## amorphous Ti0.8Sc0.2O1.9 on InAs
dielectric-dependent PBE0 results
remark: a learned potential made the glass; this method failed its lab check
calculated insulator gap: 4.771 eV

## interface between ZrW₂ and c-BN(110)
r2SCAN with HSE06 band edges results
remark: this method failed its lab check
electron barrier: 3.07 eV
hole barrier: 2.71 eV